Within RPBE//rev-vdW-DF2, *HCN → *CN + *H over Ru(10-15) (remark: not checked against measurements) is found to have a reaction energy (each species adsorbed separately) of -0.46 eV.
the reaction PhEt* → cyclo[C(CHCH3)CHCHCHCHCH]* + H* on Mo(110) (PhEt: ethylbenzene) was studied in RPBE//rev-vdW-DF2 (remark: not checked against measurements), where its reaction energy (each species adsorbed separately) equals -0.30 eV.
Within rev-vdW-DF2, the step CoH(PF3)4* + H* → Co(PF3)4* + H2* on CoSi2(111) with Si termination (remark: this method puts whole depositions too far uphill; the surface itself rearranges) is found to have a reaction energy (each species adsorbed separately) of 0.91 eV.
Within rev-vdW-DF2//r2SCAN+rVV10, the etch step *WI + *I → WI2(g) (the W is an adatom, and takes I from the terrace) on W(110) whose terrace holds 3.5 I atoms per nm² (A = 1.13 nm² per surface cell) (remark: not checked against measurements; another form of the site takes a further ligand with no barrier) is found to have a reaction energy (to the adsorbed products, before desorption) of 0.00 eV and a reaction energy (to the adsorbed product in its lowest form found) of -0.19 eV.
Within r2SCAN+rVV10, the reaction GeH3* → GeH2* + H* (decomposition of an adsorbed fragment; the group's H moves to a surface Si atom that is three or more bonds from its site, and its Ge atom bonds to a surface Si atom that is bonded to its site) at the two atoms of one dimer (Si-GeH3 and Si-H) on otherwise clean Si(001)-2×1 with in-plane strain ε∥ = −1.5% (lateral cell area of 2.29 nm²) (remark: not checked against measurements; a bare dimer is flat rather than buckled in some state) is found to have a reaction energy (to the product, at the best site found) of -0.87 eV.
Within RPBE//rev-vdW-DF2, the reaction NiCl* → Ni* + Cl* on Al/Ni-terminated NiAl(110) precovered with 7.5 AlCl per nm² (lateral cell area: 0.94 nm²) (remark: this method puts whole depositions too far uphill; the layer rearranges into a higher form than its reference, and a lower one may exist; an adsorbed state may be short-lived) is found to have a reaction energy (each species adsorbed separately) of -0.34 eV.
Within r2SCAN+rVV10//rev-vdW-DF2, CH3CHCH3* dissociation to CH3CHCH2* + H* on the (110) face of the γ phase of TiAl, Al-terminated (remark: not checked against measurements; the slab's lower magnetic state isn't used) is found to have a reaction energy (each species adsorbed separately) of -0.02 eV.
the reaction Ta((CH3)3CN)(N(CH3)2)3* → Ta(CH3C(CH2)(CH3)N)(N(CH3)2)3* + H* on Si-terminated TaSi2(10-12) was studied in rev-vdW-DF2 (remark: this method puts whole depositions too far uphill), where its reaction energy (each species adsorbed separately) equals -0.31 eV.
Within r2SCAN+rVV10, the reaction O-H* + RuCpEt(CO)2 → O-Ru(C5H5)(CO)2* + C2H6 (RuCpEt(CO)2 = dicarbonyl(cyclopentadienyl)(ethyl)ruthenium) on amorphous TiO2 film surface with an areal OH density of 4.1/nm² (slab cell with a surface area of 1.46 nm²) (remark: not checked against measurements; one patch of a glass that a learned potential made) is found to have a reaction energy (from the separated reactants to the adsorbed products) of -1.42 eV, a reaction energy (from the separated reactants to the separated products) of -1.10 eV and a desorption energy of the gaseous product of 0.32 eV.
The etch step (*Si)SiCl3 + H(g) → *Si• + SiHCl3(g) (H• breaking the last Si-Si back bond; once the site has reacted with 2 Cl2) on Si0.5Ge0.5(100)-(2×1), with one Cl on each dimer atom (1.22 nm² cell) was studied in r2SCAN+rVV10 (remark: not checked against measurements; includes the strain of a crowded layer; one random arrangement of the alloy; other bonds change too), where its reaction energy (from the separated reactants to the separated products) equals -3.49 eV, its reaction energy (from the separated reactants to the adsorbed products, before desorption) equals -3.79 eV and its desorption energy of the gaseous product equals 0.31 eV.
SiFN(CH3)2_ads → SiN(CH3)2_ads + F_ads on silicon-terminated TiSi2(111) with the C54 structure was studied in optB88-vdW//rev-vdW-DF2 (remark: not checked against measurements), where its reaction energy (each species adsorbed separately) equals 0.46 eV.
Within r2SCAN+rVV10//rev-vdW-DF2, the elementary step SiH3* + * → SiH2* + H* on tetragonal WSi2(112) with Si termination (remark: not checked against measurements) is found to have a reaction energy (each species adsorbed separately) of -0.56 eV.
Within optB88-vdW//r2SCAN+rVV10, the reaction Ru(chd)(CO)3 → Ru(chd)(CO)2* + CO (Ru(chd)(CO)3 = tricarbonyl(1,3-cyclohexadiene)ruthenium) on amorphous MoO3 with 4.1 OH per nm² (a model of molybdenum's native oxide) (1.46 nm² cell) (remark: not checked against measurements; one patch of a glass that a learned potential made) is found to have a reaction energy (from the separated reactants to the separated products) of -0.27 eV.
CH2NC_ad → CHNC_ad + H_ad on δ-Ni2Si (100) (Ni-terminated, axes b < a < c) was studied in RPBE//rev-vdW-DF2 (remark: not checked against measurements), where its reaction energy (each species adsorbed separately) equals 0.56 eV.
Within r2SCAN+rVV10//rev-vdW-DF2, dissociation of adsorbed O2 into 2 adsorbed O atoms on Al/Co-terminated CoAl(110) (remark: not checked against measurements; the slab's lower magnetic state isn't used) is found to have a reaction energy (each species adsorbed separately) of -4.48 eV.
*CHC(O)O → *CHCO + *O over Cu(111) was studied in r2SCAN+rVV10//rev-vdW-DF2 (remark: not checked against measurements), where its reaction energy (each species adsorbed separately) equals -0.01 eV.
Within r2SCAN on r2SCAN+rVV10 geometries, the reaction Nb-O + H2O → Nb-OH + H-O of one molecule with one Nb-O bond in amorphous Nb2O5 (at one 2 Å bond picked as typical, with the attacked Nb bonded to 6 O, and the leaving O to 2 Nb at an angle of 163° to the bond) (remark: the same calculation in r2SCAN+rVV10 missed its lab check on reaction energies; a learned potential made the glass; other bonds change too; the search is unsure in glasses with a metal; the attacked bond doesn't fully break) is found to have a reaction energy (from the free gas and the empty glass, negative if favourable) of 0.42 eV.
Within optB88-vdW//r2SCAN+rVV10, the reaction Ru(PhEt)(Et-chd) → Ru(PhEt)* + Et-chd (Ru(PhEt)(Et-chd) = (1-ethyl-1,4-cyclohexadiene)(ethylbenzene)ruthenium) on amorphous HfO2 film surface with an areal OH density of 6.7/nm² (slab cell with a surface area of 1.19 nm²) (remark: not checked against measurements; one patch of a glass that a learned potential made) is found to have a reaction energy (from the separated reactants to the adsorbed products) of 0.17 eV, a reaction energy (from the separated reactants to the separated products) of 1.15 eV and a desorption energy of the gaseous product of 0.98 eV.
Al(C2H5)3I(ads) → Al(C2H5)3(ads) + I(ads) on Al-terminated θ-phase CuAl2(001) was studied in rev-vdW-DF2 (remark: this method puts whole depositions too far uphill), where its reaction energy (each species adsorbed separately) equals -0.14 eV.
Within RPBE//rev-vdW-DF2, *CH2C(CH2)OH → *CH2C(CH)OH + *H over Ir(111) (remark: not checked against measurements) is found to have a reaction energy (each species adsorbed separately) of -0.03 eV.
Within r2SCAN+rVV10//rev-vdW-DF2, the surface reaction CH2CHCH(ads) + O(ads) → CHCHCH(ads) + OH(ads) on Rh(211) (remark: not checked against measurements; the slab's lower magnetic state isn't used) is found to have a reaction energy (each species adsorbed separately) of -0.51 eV.
Within HSE06-D3(BJ)//r2SCAN+rVV10, the reaction [CHO2]* + Hf(NMe2)4 → NMe2* + [CHO2]Hf(NMe2)3 (Hf(NMe2)4 = tetrakis(dimethylamido)hafnium) at a full inhibitor layer of HCOOH (bound by HCOOH + OH* → CHO2* + H2O; 4.1 per nm²) on amorphous SiO2 film surface with an areal OH density of 4.1/nm² (slab cell with a surface area of 1.45 nm²) (remark: not checked against measurements; one patch of a glass that a learned potential made; the slab has a lower form) is found to have a reaction energy (from the separated reactants to the adsorbed products) of -1.70 eV and a reaction energy (from the separated reactants to the separated products) of -1.07 eV.
the reaction SiHCl* → SiH* + Cl* on Si-terminated Mo5Si3(110) was studied in r2SCAN+rVV10//rev-vdW-DF2 (remark: not checked against measurements), where its reaction energy (each species adsorbed separately) equals -0.42 eV.
Within optB88-vdW//r2SCAN+rVV10, the reaction WF6 → WF5* + F* at a full inhibitor layer of butanethiol (bound by BuSH → C4H9S* + ½ H2; 5.6 per nm²) on bare TiN(100) (1.78 nm² cell) (remark: not checked against measurements; other bonds change too; the inhibitors move aside, over an unknown barrier; the reference layer relaxed to a lower form) is found to have a reaction energy (from the separated reactants to the adsorbed products) of -0.09 eV.